First-principles data

Calculations on ZnCaGe2 in P21/m with DFT-r2SCAN yield an interband part of Im ε(ω) at a photon energy of 0.5 eV of 33, an interband part of Im ε(ω) at a photon energy of 0.75 eV of 20, an interband part of Im ε(ω) at a photon energy of 1 eV of 17, an interband part of Im ε(ω) at a photon energy of 1.25 eV of 15, an interband part of Im ε(ω) at a photon energy of 1.5 eV of 13 and an interband part of Im ε(ω) at a photon energy of 2 eV of 13.
With DFT-r2SCAN, we obtain for GaPd3Li in Cmcm an interband part of Im ε(ω) at a photon energy of 0.5 eV of 43, an interband part of Im ε(ω) at a photon energy of 0.75 eV of 35, an interband part of Im ε(ω) at a photon energy of 1 eV of 32, an interband part of Im ε(ω) at a photon energy of 1.25 eV of 24, an interband part of Im ε(ω) at a photon energy of 1.5 eV of 18 and an interband part of Im ε(ω) at a photon energy of 2 eV of 12.